Compound, Case, Functional, Remark, Result
"Gd-substituted Al0.67Sc0.33N in the layered hexagonal phase, kept flat, with Gd at 8.33% cation-site occupancy", "fully relaxed, single Al28Sc16Gd4N48 SQS", r²SCAN, not checked against measurements, energy relative to the wurtzite-type (B4) structure 115.1 meV per formula unit
gaseous SnHI3, name: hydridotriiodotin, r²SCAN-D4//ωB97X-D3(BJ), "not checked against measurements; probably a little low, as the bonds to iodine come out too short", vertical electron affinity 1.22 eV; negative-ion vertical detachment energy 2.93 eV